Computed values

Q: What does PET-OMat-S (machine-learned potential) give for HfZr2RuN4 (I4/mmm, no. 139)?
A: The bulk modulus is 243 GPa.

Q: What does PBEsol give for YZn3Ni2 (Cmmm, no. 65)?
A: The bulk modulus is 121 GPa.

Task: estimate the PBEsol result for ScAlPAs (Cm, no. 8).
Answer: bulk modulus 69 GPa

Task: estimate the PBEsol result for Ti2V3Fe (R-3m, no. 166).
Answer: bulk modulus 185 GPa

Q: What does HISS+SOC give for CaLaZnSbO6 (Cm, no. 8)?
A: The bulk modulus is 160 GPa.

Task: estimate the PBEsol result for AgAl7 (Pmmm, no. 47).
Answer: bulk modulus 87 GPa

Q: What does PBEsol give for Ba2CdSeO6 (Fm-3m, no. 225)?
A: The bulk modulus is 128 GPa.

Task: estimate the PBEsol+D3(BJ) result for NaBaAs (F-43m, no. 216).
Answer: bulk modulus 31 GPa